NbS4W (P-6m2), vanadium incorporated on the Nb sublattice, 1 in 4 / HSE (remark: doubtful) / total spin magnetic moment of the cell 1.935 μ_B
rock-salt NaCl (Fm-3m), (110) surface, 5.9 Å film / LDA / computed smallest direct gap 3.926 eV; vs expt.: bulk NaCl (Fm-3m): band gap = 9.0 eV (approximate, optical absorption)
ordered Na1.75Li0.25Se (P-43m) / PBE+D3 / average electron effective mass 0.24 m_0
Ge3STe2 (Cm) / GGA-PBEsol / m_h* (harmonic average over directions) 0.070 m_0 / polycrystalline shear modulus in the Voigt-Reuss-Hill approximation 31.58 GPa / Hill Young's modulus E_H 76.98 GPa / Poisson's ratio from the Hill-averaged bulk and shear moduli 0.219 / longitudinal acoustic velocity (polycrystalline average) 3.859 km/s